Simulation summary

Formula & Case & Functional & Remark & Result \\
\hline
aqueous Si(SiH3)2(OH)-H + OH⁻ reaction (Si-H cleavage, Si cluster model) & microsolvated by 3 extra waters, 1 mol/L etchant, associative route & ωB97M-V/SMD//B3LYP-D4 & this method missed its lab check & effective activation Gibbs energy at 25 °C (maximum rise above the lowest preceding minimum, reactants included) 52.0 kJ/mol; log10 of the Eyring rate constant per bond (s⁻¹) at 25 °C and 1 M etchant 3.7; log10 of the bimolecular Eyring rate constant per bond (L mol⁻¹ s⁻¹, 25 °C, dilute limit) 6.1 \\
the aqueous cleavage of the Si-Cl bond of SiCl2(OH)-Cl by water & 3 further explicit waters, in pure water, associative path & ωB97M-V/C-PCM//B3LYP-D4 & this method missed its lab check & effective activation Gibbs energy at 25 °C (maximum rise above the lowest preceding minimum, reactants included) 35.6 kJ/mol; log₁₀(k_TST/s⁻¹) per bond (pure H₂O, 25 °C) 6.6 \\
aqueous cleavage of the Si-C bond of Si(OH)3-CH2OH (a cluster model of a low-k film, as made or after a plasma) by HF & 3 additional explicit waters, etchant concentration 1 mol/L, associative mechanism, alternative to the lowest-energy path located & ωB97M-V/SMD//B3LYP-D4 & this method missed its lab check & effective activation Gibbs energy at 25 °C (maximum rise above the lowest preceding minimum, reactants included) 157.6 kJ/mol \\
the aqueous cleavage of the Ge-Te bond of GeH2(OH)-TeGeH3 (a cluster model of GeTe) by OH⁻ & 3 further explicit waters, etchant at 1 mol/L, an alternative to the lowest path found, associative path & ωB97M-V/SMD//B3LYP-D4 & this method missed its lab check & effective activation Gibbs energy at 25 °C (maximum rise above the lowest preceding minimum, reactants included) 48.0 kJ/mol \\
Si-N bond breaking by F⁻(aq) in SiCN modeled as a Si(CH3)(NH2)2-NHSiH3 cluster & microsolvated by 3 extra waters, 1 mol/L etchant, associative route & r2SCAN-D4/SMD//B3LYP-D4 & this method missed its lab check; ωB97M-V's Si-N barriers are far below those from measured etch rates & effective activation Gibbs energy at 25 °C (maximum rise above the lowest preceding minimum, reactants included) 73.4 kJ/mol; log10 of the Eyring rate constant per bond (s⁻¹) at 25 °C and 1 M etchant -0.1 \\
F⁻-induced Si–Si bond scission in the silicon model cluster Si(SiH3)2(OH)–SiH3 in water & 1 further explicit water, etchant at 1 mol/L, associative path & PBE0-D3(BJ)/SMD//B3LYP-D4 & this method missed its lab check; B3LYP-D4 and ωB97M-V disagree, so the saddle may be misplaced; with so few waters the separated reactants lie too high, so the etchant seems too reactive & effective activation Gibbs energy at 25 °C (maximum rise above the lowest preceding minimum, reactants included) 42.2 kJ/mol; log10 of the Eyring rate constant per bond (s⁻¹) at 25 °C and 1 M etchant 5.4 \\
aqueous cleavage of the Si-Si bond of Si(SiH3)(PH2)(OH)-SiH3 (a cluster model of silicon with phosphorus) by HF2⁻ & 3 additional explicit waters, etchant concentration 1 mol/L, associative mechanism, alternative to the lowest-energy path located & ωB97M-V/SMD//B3LYP-D4 & this method missed its lab check & effective activation Gibbs energy at 25 °C (maximum rise above the lowest preceding minimum, reactants included) 72.9 kJ/mol \\
Si-Ge bond oxidation in an aqueous medium with H2O2 as the oxidizing agent (SiGe represented by a SiH3-GeH3 cluster) & reactants plus 3 explicit H2O, etchant conc. 1 M, multistep oxidative route & ωB97M-V/SMD//B3LYP-D4 & this method missed its lab check; ωB97M-V's barriers for Ge and SiGe are far above those from measured etch rates & effective activation Gibbs energy at 25 °C (maximum rise above the lowest preceding minimum, reactants included) 137.0 kJ/mol; log10 of the Eyring rate constant per bond (s⁻¹) at 25 °C and 1 M etchant -11.2; log10 of the bimolecular Eyring rate constant per bond (L mol⁻¹ s⁻¹, 25 °C, dilute limit) -11.2 \\
Si-H scission by OH⁻ (aq., Si(GeH3)2(SiH3)-H cluster for SiGe) & microsolvated by 3 extra waters, 1 mol/L etchant, associative route & ωB97M-V/SMD//B3LYP-D4 & this method missed its lab check & effective activation Gibbs energy at 25 °C (maximum rise above the lowest preceding minimum, reactants included) 79.0 kJ/mol; log10 of the Eyring rate constant per bond (s⁻¹) at 25 °C and 1 M etchant -1.1; log10 of the bimolecular Eyring rate constant per bond (L mol⁻¹ s⁻¹, 25 °C, dilute limit) -1.1 \\
Si nitride Si-N bond cleavage by OH⁻ (Si(NH2)(OH)2-NH2 cluster, aqueous phase) & microsolvated by 3 extra waters, 1 mol/L etchant, associative route & PBE0-D3(BJ)/SMD//B3LYP-D4 & this method missed its lab check; ωB97M-V's Si-N barriers are far below those from measured etch rates & effective activation Gibbs energy at 25 °C (maximum rise above the lowest preceding minimum, reactants included) 54.1 kJ/mol; log10 of the Eyring rate constant per bond (s⁻¹) at 25 °C and 1 M etchant 3.3 \\
cleavage of the In–O bond by HCl in water for the In(OH)F(H2O)-OIn(OH)2(H2O) cluster model of In2O3 & 3 additional H2O treated explicitly, pre-associated etchant at 1 mol dm⁻³, initial addition of the new group to the metal as an alternative to the lowest route found & PBE0-D3(BJ)/SMD//B3LYP-D4 & this method missed its lab check; the metal has fewer neighbors than in many solids, so may react far more easily than its film; the metal may hold too few waters; ωB97M-V's barriers on metals are below measured ones; forms with a further bridge, which can be much lower, were left out & effective activation Gibbs energy at 25 °C (maximum rise above the lowest preceding minimum, reactants included) 39.7 kJ/mol \\
aqueous oxidation of the Si-H bond of Si(BH3⁻)(SiH3)(OH)-H (a cluster model of silicon with boron) by H2O2 & oxidation by a one-step mechanism, 1 mol dm⁻³ etchant, 3 explicit water molecules added & PBE0-D3(BJ)/SMD//B3LYP-D4 & this method missed its lab check; B3LYP-D4 and ωB97M-V disagree, so the saddle may be misplaced & effective activation Gibbs energy at 25 °C (maximum rise above the lowest preceding minimum, reactants included) 111.3 kJ/mol; log10 of the Eyring rate constant per bond (s⁻¹) at 25 °C and 1 M etchant -6.7 \\
the aqueous cleavage of the Ge-O bond of GeCl2(OH)-OGeH3 (a cluster model of GeO2) by HF with H3O⁺ & 3 further explicit waters, etchant at 1 mol/L, its parts already together, associative path & ωB97M-V/C-PCM//B3LYP-D4 & this method missed its lab check & effective activation Gibbs energy at 25 °C (maximum rise above the lowest preceding minimum, reactants included) 61.6 kJ/mol; log10 k (Eyring, per bond, k in s⁻¹, 25 °C, 1 M preassociated etchant) 2.0 \\
the aqueous cleavage of the Si-O bond of Si(NH2)3-OSiH3 (a cluster model of silicon oxynitride) by F⁻ & 3 further explicit waters, etchant at 1 mol/L, associative path & DLPNO-CCSD(T)/CBS//B3LYP-D4 plus ωB97M-V/SMD solvation & this method missed its lab check & effective activation Gibbs energy at 25 °C (maximum rise above the lowest preceding minimum, reactants included) 73.6 kJ/mol; log10 of the Eyring rate constant per bond (s⁻¹) at 25 °C and 1 M etchant -0.1 \\
the aqueous cleavage of the W-O bond of WO2(OH)-OWO2OH (a cluster model of WO3) by two HF & 3 further explicit waters, etchant at 1 mol/L, its parts already together, a path on which the metal first binds the new group & ωB97M-V/SMD//B3LYP-D4 & this method missed its lab check; rough, as its top isn't a saddle; the metal has fewer neighbors than in many solids, so may react far more easily than its film; the metal may hold too few waters; ωB97M-V's barriers on metals are below measured ones; forms with a further bridge, which can be much lower, were left out & effective activation Gibbs energy at 25 °C (maximum rise above the lowest preceding minimum, reactants included) 46.4 kJ/mol; log10 k (Eyring, per bond, k in s⁻¹, 25 °C, 1 M preassociated etchant) 4.7 \\
aqueous reaction in which the HO2⁻ anion oxidizes the germanium–tin bond of the GeSn model cluster GeH3-SnH3 & 3 additional explicit water molecules, 1 M etchant, stepwise oxidation, alternative to the lowest pathway found & ωB97M-V/C-PCM//B3LYP-D4 & this method missed its lab check & effective activation Gibbs energy at 25 °C (maximum rise above the lowest preceding minimum, reactants included) 96.7 kJ/mol \\
aqueous cleavage of the B-N bond of B(OH)2-NHB(NH2)2 (a cluster model of boron nitride) by OH⁻ & microsolvated by 3 extra waters, 1 mol/L etchant, associative route & PBE0-D3(BJ)/SMD//B3LYP-D4 & this method missed its lab check & effective activation Gibbs energy at 25 °C (maximum rise above the lowest preceding minimum, reactants included) 63.0 kJ/mol; log10 of the Eyring rate constant per bond (s⁻¹) at 25 °C and 1 M etchant 1.8 \\
the aqueous cleavage of the Si-C bond of Si(CH2SiH3)2F-CH2SiH3 (a cluster model of SiC or SiCO) by HF & 3 further explicit waters, etchant at 1 mol/L, associative path & ωB97M-V/C-PCM//B3LYP-D4 & this method missed its lab check & effective activation Gibbs energy at 25 °C (maximum rise above the lowest preceding minimum, reactants included) 171.9 kJ/mol; log10 of the Eyring rate constant per bond (s⁻¹) at 25 °C and 1 M etchant -17.3 \\
aqueous etch step in which the Si-O bond of the Hf-silicate cluster Si(OH)3-OHf(OH)3 is acid-hydrolyzed with H3O⁺ & microsolvated by 3 extra waters, 1 mol/L etchant, associative route & r2SCAN-D4/SMD//B3LYP-D4 & this method missed its lab check; the metal has fewer neighbors than in many solids, so may react far more easily than its film; the metal may hold too few waters; forms with a further bridge, which can be much lower, were left out & effective activation Gibbs energy at 25 °C (maximum rise above the lowest preceding minimum, reactants included) 72.5 kJ/mol; log10 of the Eyring rate constant per bond (s⁻¹) at 25 °C and 1 M etchant 0.1 \\
aqueous-phase oxidative attack of H2O2 on the Ge–Ge bond of a GeH2(OH)-GeH3 cluster representing germanium & reactants plus 3 explicit H2O, etchant conc. 1 M, multistep oxidative route & PBE0-D3(BJ)/SMD//B3LYP-D4 & this method missed its lab check; ωB97M-V's barriers for Ge and SiGe are far above those from measured etch rates & effective activation Gibbs energy at 25 °C (maximum rise above the lowest preceding minimum, reactants included) 137.7 kJ/mol; log10 of the Eyring rate constant per bond (s⁻¹) at 25 °C and 1 M etchant -11.3 \\
Si–C bond cleavage in the SiC or SiCO cluster model Si(OH)3-CH2SiH3 by HF in aqueous solution & no further explicit waters, etchant at 1 mol/L, an alternative to the lowest path found, direct path with no adduct & r2SCAN-D4/SMD//B3LYP-D4 & this method missed its lab check & effective activation Gibbs energy at 25 °C (maximum rise above the lowest preceding minimum, reactants included) 144.1 kJ/mol \\
aqueous cleavage of the Si-O bond of SiF2-O in the ring SiF2O(SiH2O)4 (a cluster model of SiO2) by HF & 3 additional explicit waters, etchant concentration 1 mol/L, associative mechanism, alternative to the lowest-energy path located & PBE0-D3(BJ)/SMD//B3LYP-D4 & this method missed its lab check & effective activation Gibbs energy at 25 °C (maximum rise above the lowest preceding minimum, reactants included) 52.4 kJ/mol \\
breaking of the Zr-O bond in a cluster model of ZrO2, Zr(OH)2F-OZr(OH)3, by aqueous H2O2 along a pathway that preserves the latter's O-O bond & 3 additional explicit water molecules, 1 M etchant, alternative to the lowest pathway found, incoming group binds to the metal first & LC-ωPBE-D3(BJ)/SMD//B3LYP-D4 & this method missed its lab check; rough, as a constrained structure stands in for a saddle; the metal has fewer neighbors than in many solids, so may react far more easily than its film; the metal may hold too few waters; ωB97M-V's barriers on metals are below measured ones; forms with a further bridge, which can be much lower, were left out & effective activation Gibbs energy at 25 °C (maximum rise above the lowest preceding minimum, reactants included) 101.3 kJ/mol \\
cleavage of the Ge–O bond by H3PO4 in water for the GeCl3-OGeH3 cluster model of GeO2 & microsolvated by 3 extra waters, 1 mol/L etchant, associative route & LC-ωPBE-D3(BJ)/SMD//B3LYP-D4 & this method missed its lab check & effective activation Gibbs energy at 25 °C (maximum rise above the lowest preceding minimum, reactants included) 58.9 kJ/mol; log10 of the Eyring rate constant per bond (s⁻¹) at 25 °C and 1 M etchant 2.5 \\
the aqueous cleavage of the Ge-O bond of GeCl3-OGeH3 (a cluster model of GeO2) by HF & 3 further explicit waters, etchant at 1 mol/L, associative path & r2SCAN-D4/SMD//B3LYP-D4 & this method missed its lab check & effective activation Gibbs energy at 25 °C (maximum rise above the lowest preceding minimum, reactants included) 36.1 kJ/mol; log10 of the Eyring rate constant per bond (s⁻¹) at 25 °C and 1 M etchant 6.5 \\
Si–N bond cleavage in SiH(NH2)2–NHSiH3 (cluster model of H-rich nitride or polysilazane) by HF with H3O⁺ in aqueous solution & associative reaction path, 1 M etchant as a preformed complex, 3 added explicit waters & r2SCAN-D4/SMD//B3LYP-D4 & this method missed its lab check; probably overstates the barrier, as another protonated group would leave first; ωB97M-V's Si-N barriers are far below those from measured etch rates & effective activation Gibbs energy at 25 °C (maximum rise above the lowest preceding minimum, reactants included) 19.3 kJ/mol; log10 k (Eyring, per bond, k in s⁻¹, 25 °C, 1 M preassociated etchant) 9.4 \\
aqueous cleavage of the Si-H bond of Si(OSiH3)3-H (a cluster model of silicon's native oxide) by OH⁻ with N(CH3)4⁺ & associative reaction path, 1 M etchant as a preformed complex, 3 added explicit waters & ωB97M-V/SMD//B3LYP-D4 & this method missed its lab check & effective activation Gibbs energy at 25 °C (maximum rise above the lowest preceding minimum, reactants included) 48.5 kJ/mol; log10 k (Eyring, per bond, k in s⁻¹, 25 °C, 1 M preassociated etchant) 4.3 \\
the aqueous cleavage of the Sc-N bond of Sc(OH)2(H2O)-NHSc(OH)2(H2O) (a cluster model of ScN) by H2O2 (keeping its O-O bond) & 3 further explicit waters, etchant at 1 mol/L, a path on which the metal first binds the new group & PBE0-D3(BJ)/SMD//B3LYP-D4 & this method missed its lab check; the metal has fewer neighbors than in many solids, so may react far more easily than its film; the metal may hold too few waters; ωB97M-V's barriers on metals are below measured ones; forms with a further bridge, which can be much lower, were left out & effective activation Gibbs energy at 25 °C (maximum rise above the lowest preceding minimum, reactants included) 56.9 kJ/mol; log10 of the Eyring rate constant per bond (s⁻¹) at 25 °C and 1 M etchant 2.8 \\
aqueous cleavage of the Si-N bond of Si(OH)3-NHSiH3 (a cluster model of silicon nitride) by water (helped by NH4⁺) & microsolvated by 3 extra waters, 1 mol/L etchant, associative route & ωB97M-V/C-PCM//B3LYP-D4 & this method missed its lab check; ωB97M-V's Si-N barriers are far below those from measured etch rates & effective activation Gibbs energy at 25 °C (maximum rise above the lowest preceding minimum, reactants included) 74.7 kJ/mol; log10 of the Eyring rate constant per bond (s⁻¹) at 25 °C and 1 M etchant -0.3 \\
Si-Ge bond oxidation in an aqueous medium with H2O2 as the oxidizing agent (SiGe represented by a SiH(GeH3)(OH)-GeH3 cluster) & reactants plus 3 explicit H2O, etchant conc. 1 M, multistep oxidative route & r2SCAN-D4/SMD//B3LYP-D4 & this method missed its lab check; ωB97M-V's barriers for Ge and SiGe are far above those from measured etch rates & effective activation Gibbs energy at 25 °C (maximum rise above the lowest preceding minimum, reactants included) 61.1 kJ/mol; log10 of the Eyring rate constant per bond (s⁻¹) at 25 °C and 1 M etchant 2.1 \\
aqueous-phase scission of the titanium–oxygen bond in Ti(OH)2F-OTi(OH)3 (a molecular model for TiO2) by the OH⁻ ion & 3 additional explicit water molecules, 1 M etchant, hydrolysis & ωB97M-V/C-PCM//B3LYP-D4 & this method missed its lab check; the metal has fewer neighbors than in many solids, so may react far more easily than its film; the metal may hold too few waters; ωB97M-V's barriers on metals are below measured ones; forms with a further bridge, which can be much lower, were left out & effective activation Gibbs energy at 25 °C (maximum rise above the lowest preceding minimum, reactants included) 40.4 kJ/mol; log10 of the Eyring rate constant per bond (s⁻¹) at 25 °C and 1 M etchant 5.7 \\
Si–Si bond scission by OH⁻ in water for the silicon model cluster Si(OH)F2–SiH3 & microsolvated by 3 extra waters, 1 mol/L etchant, associative route & ωB97M-V/C-PCM//B3LYP-D4 & this method missed its lab check & effective activation Gibbs energy at 25 °C (maximum rise above the lowest preceding minimum, reactants included) 45.7 kJ/mol; log10 of the Eyring rate constant per bond (s⁻¹) at 25 °C and 1 M etchant 4.8 \\